LaRhIn2(001) slab [#63], 15.8 Å film
functional: r2SCAN+SOC
work function Φ: 4.0 eV

RuO2(110) slab [#12], 9.0 Å film
functional: r²SCAN
work function Φ: 4.7 eV
measured: RuO2 (tetragonal, P42/mnm): work function = 5.2 eV

ZrCuGeAs [P4/nmm], (100) surface, 3.7 Å film
functional: HSE
remark: doubtful
work function Φ: 4.8 eV

TiRhCoZn(110) slab [#216], 8.3 Å film
functional: r²SCAN
work function Φ: 4.5 eV

MgCu5 [C2/m], (100) surface, 3.9 Å film
functional: r2SCAN+D3(BJ)-ATM
work function Φ: 4.4 eV

Au3Sn2(100) slab [#43], 8.6 Å film
functional: OFR2
work function Φ: 4.4 eV

Nb5WMo4(101) slab [#123], 6.3 Å film
functional: rev-vdW-DF2
work function Φ: 4.0 eV

Sr2Rh, film with its surfaces parallel to the (111) planes, about 8 Å thick, with La for the outermost Sr
functional: r²SCAN
work function Φ: 2.6 eV